DFT results

1. a-In–Ga–Zn–O with cation ratio In:Ga:Zn = 1:3:6, Zn atom (bonded to 4 O; 2.72 Å from the defect) at interstitial H (charge +1; as a hydroxyl; nearest metals Ga at 2.4 Å, Ga at 2.5 Å, Zn at 2.6 Å, Zn at 2.7 Å and Ga at 2.9 Å): LAK on r2SCAN geometries (remark: such values missed their lab check; a learned potential made the glass) C_Q(⁶⁷Zn) -14.4 MHz
2. Ga-Zn-O in the amorphous phase (Ga:Zn at. ratio 1:2), Zn atom (bonded to 4 O; 2.83 Å from the defect) at interstitial H (charge -1; as H on metal; nearest metals Ga at 1.6 Å, Zn at 1.7 Å, Zn at 2.8 Å, Ga at 3.1 Å and Zn at 3.4 Å): DFT-r2SCAN (remark: such values missed their lab check; a learned potential made the glass; usually not the lowest form at this charge; includes a lasting rearrangement of the glass) C_Q(⁶⁷Zn) -28.7 MHz, η (EFG) 0.10
3. Ga-Zn-O in the amorphous phase (Ga:Zn at. ratio 1:5), Zn atom (bonded to 4 O at 1.89 to 2.11 Å), defect-free, melt-quenched sample 6: HSE06 on r2SCAN geometries (remark: such values missed their lab check; a learned potential made the glass) C_Q(⁶⁷Zn) 42.3 MHz
4. In-Zn-O in the amorphous phase (In:Zn at. ratio 1:3), Zn atom (bonded to 4 O; 3.86 Å from the defect) at an O vacancy holding one H (charge -1; as H on metal; the missing O was bonded to 1 In and 3 Zn; nearest metals Zn at 1.9 Å, Zn at 2.0 Å, Zn at 2.1 Å, In at 2.2 Å and Zn at 3.1 Å): DFT-r2SCAN (remark: such values missed their lab check; a learned potential made the glass; it may ionize in a larger cell; metals trap two of the electrons, and in HSE06 such forms are almost never as stable as charge +1) C_Q(⁶⁷Zn) 20.0 MHz, η (EFG) 0.68
5. a-In–Ga–Zn–O with cation ratio In:Ga:Zn = 2:1:3, Zn atom (bonded to 4 O; to 3 O without the defect; 3.43 Å from the defect) at an O vacancy (charge +2; the missing O was bonded to 1 Ga and 2 Zn; nearest metals Zn at 2.0 Å, Ga at 2.4 Å, Zn at 2.7 Å, Zn at 2.8 Å and Ga at 3.3 Å): LAK on r2SCAN geometries (remark: such values missed their lab check; a learned potential made the glass; includes a lasting rearrangement of the glass) C_Q(⁶⁷Zn) 39.1 MHz
6. amorphous In-Zn oxide (In:Zn = 1:2), Zn atom (bonded to 4 O; 3.93 Å from the defect) at interstitial H (charge +1; as a hydroxyl; nearest metals Zn at 2.4 Å, Zn at 2.4 Å, Zn at 2.5 Å, Zn at 2.6 Å and In at 2.6 Å): HSE06 on r2SCAN geometries (remark: such values missed their lab check; a learned potential made the glass) C_Q(⁶⁷Zn) 6.9 MHz
7. a-In–Ga–Zn–O with cation ratio In:Ga:Zn = 1:2:1, Zn atom (bonded to 3 O; 3.40 Å from the defect) at an O vacancy holding two H (charge 0; as two H on metals; the missing O was bonded to 2 Ga and 1 Zn; nearest metals Zn at 1.7 Å, Ga at 1.9 Å, Ga at 2.1 Å, Ga at 3.1 Å and Zn at 3.3 Å): DFT-r2SCAN (remark: such values missed their lab check; a learned potential made the glass) C_Q(⁶⁷Zn) 54.6 MHz, η (EFG) 0.43
8. Ga-Zn-O in the amorphous phase (Ga:Zn at. ratio 1:1), Zn atom (bonded to 4 O; 2.56 Å from the defect) at interstitial H (charge -1; as a hydroxyl; nearest metals Zn at 2.2 Å, Zn at 2.3 Å, Ga at 2.4 Å, Ga at 2.5 Å and Zn at 2.6 Å): LAK on r2SCAN geometries (remark: such values missed their lab check; a learned potential made the glass; metals trap two of the electrons; includes a lasting rearrangement of the glass) C_Q(⁶⁷Zn) 20.9 MHz
9. a-In–Ga–Zn–O with cation ratio In:Ga:Zn = 1:3:2, Zn atom (bonded to 4 O; 2.44 Å from the defect) at interstitial H (charge +1; as a hydroxyl; nearest metals Zn at 2.4 Å, In at 2.5 Å, Zn at 2.6 Å, Ga at 2.8 Å and Zn at 3.5 Å): HSE06 on r2SCAN geometries (remark: such values missed their lab check; a learned potential made the glass) C_Q(⁶⁷Zn) 17.2 MHz
10. In-Zn-O in the amorphous phase (In:Zn at. ratio 1:5), Zn atom (bonded to 4 O; 2.83 Å from the defect) at an O vacancy holding one H (charge +1; as H on metal; the missing O was bonded to 2 In and 1 Zn; nearest metals Zn at 2.0 Å, In at 2.1 Å, In at 2.5 Å, Zn at 2.8 Å and Zn at 3.2 Å): DFT-r2SCAN (remark: such values missed their lab check; a learned potential made the glass) C_Q(⁶⁷Zn) 14.9 MHz, η (EFG) 0.67
11. amorphous In-Ga-Zn oxide (In:Ga:Zn = 3:1:2), Zn atom (bonded to 4 O; 3.17 Å from the defect) at an O vacancy holding one H (charge -1; as H on metal; the missing O was bonded to 1 In and 2 Zn; nearest metals Zn at 1.8 Å, Zn at 2.0 Å, In at 2.1 Å, In at 3.3 Å and Ga at 3.4 Å): DFT-r2SCAN (remark: such values missed their lab check; a learned potential made the glass; it may ionize in a larger cell; metals trap two of the electrons, and in HSE06 such forms are almost never as stable as charge +1) C_Q(⁶⁷Zn) -30.6 MHz, η (EFG) 0.67
12. a-In–Ga–Zn–O with cation ratio In:Ga:Zn = 1:1:4, Zn atom (bonded to 3 O; 3.96 Å from the defect) at interstitial H (charge -1; as a hydroxyl; nearest metals Zn at 2.5 Å, In at 2.6 Å, Zn at 2.9 Å, In at 2.9 Å and Zn at 3.4 Å): DFT-r2SCAN (remark: such values missed their lab check; a learned potential made the glass; metals trap two of the electrons, and in HSE06 such forms are almost never as stable as charge +1; includes a lasting rearrangement of the glass) C_Q(⁶⁷Zn) 60.2 MHz, η (EFG) 0.43
13. In-Zn-O in the amorphous phase (In:Zn at. ratio 1:1), Zn atom (bonded to 4 O at 1.97 to 2.02 Å), defect-free, melt-quenched sample 6: DFT-r2SCAN (remark: such values missed their lab check; a learned potential made the glass) C_Q(⁶⁷Zn) -8.5 MHz, η (EFG) 0.27
14. In-Zn-O in the amorphous phase (In:Zn at. ratio 2:1), Zn atom (bonded to 5 O; 3.81 Å from the defect) at an O vacancy (charge +2; the missing O was bonded to 4 In; nearest metals In at 2.1 Å, In at 2.3 Å, In at 2.5 Å, In at 2.6 Å and In at 3.3 Å): DFT-r2SCAN (remark: such values missed their lab check; a learned potential made the glass; the sign means little, as η is near 1) C_Q(⁶⁷Zn) -18.0 MHz, η (EFG) 0.93
15. a-In–Ga–Zn–O with cation ratio In:Ga:Zn = 3:2:1, Zn atom (bonded to 5 O; 3.02 Å from the defect) at an O vacancy holding one H (charge -1; as H on metal; the missing O was bonded to 1 In, 1 Ga and 2 Zn; nearest metals Ga at 1.8 Å, Zn at 1.8 Å, In at 2.4 Å, Zn at 2.4 Å and Ga at 2.6 Å): HSE06 on r2SCAN geometries (remark: such values missed their lab check; a learned potential made the glass; it may ionize in a larger cell; metals trap two of the electrons, and in HSE06 such forms are almost never as stable as charge +1) C_Q(⁶⁷Zn) -8.9 MHz
16. Ga-Zn-O in the amorphous phase (Ga:Zn at. ratio 2:1), Zn atom (bonded to 4 O at 1.98 to 2.13 Å), defect-free, melt-quenched sample 4: HSE06 on r2SCAN geometries (remark: such values missed their lab check; a learned potential made the glass) C_Q(⁶⁷Zn) -22.3 MHz
17. amorphous In-Ga-Zn oxide (In:Ga:Zn = 5:1:3), Zn atom (bonded to 5 O; to 4 O without the defect; 2.74 Å from the defect) at interstitial H (charge +1; as a hydroxyl; nearest metals In at 2.5 Å, In at 2.6 Å, Zn at 2.6 Å, In at 2.7 Å and Zn at 2.7 Å): HSE06 on r2SCAN geometries (remark: such values missed their lab check; a learned potential made the glass) C_Q(⁶⁷Zn) 24.1 MHz